Compound & Space group & Case & Theory & Remark & Formation energy per atom [eV per atom] \\
\hline
Sc4PtInAlGa & R3m & - & r2SCAN & - & -0.73 \\
VHfTaS6 & R-3 & R-3 ordered phase, 100% dissimilar pairs & GAM & doubtful: it includes the strain energy of another functional's geometry & -0.69 \\